crystal & case & theory & remark & infrared band strength per cell for out-of-plane polarisation [km/mol] \\
\hline
α-cristobalite SiO2(101) surface with 4.9 single silanol groups per nm² & band of the symmetric C-H stretch of CH3 bonded to C (mixed with the antisymmetric C-H stretch of CH2 bonded to C and N; 3 modes per cell) at the reacting site after the step O-H* + Hf(NEtMe)4 → O-Hf(NEtMe)3* + HNEtMe, cell area 1.6 nm² & r2SCAN+rVV10 & not checked against measurements; the product may have lower forms & 4.9 \\